First-principles data

At the r2SCAN+D3(BJ) level, InGa3AlP3As2 in C222 shows an electron effective mass m* of 0.12 m_0.
At the HSEsol level, a 2D sheet of NiC4N2H8O4 in C2/m (1-layer-thick film) shows an electron effective mass m* of 2.81 m_0.
At the PBEsol+D3 level, Br2H6SSe in R3m (remark: doubtful: it relaxed to a cell whose proportions differ from the given one's by over 8%) shows an electron effective mass m* of 0.45 m_0.
At the r2SCAN-L level, Ba2BiI (barium bismuth iodide) in R-3m shows an electron effective mass m* of 0.42 m_0.
At the PBEsol level, Ba6TiO8 in Fm-3m (remark: doubtful: two programs disagree under PBEsol) shows an electron effective mass m* of 0.63 m_0.
At the r²SCAN level, a 2D sheet of GeS3Sn in P21/c (1-layer-thick film) shows an electron effective mass m* of 0.51 m_0.
At the LDA level, MgAlGaS2Se2 in P1 shows an electron effective mass m* of 0.23 m_0.
At the r²SCAN level, GaIn2P2Sb in I-4m2 shows an electron effective mass m* of 0.05 m_0.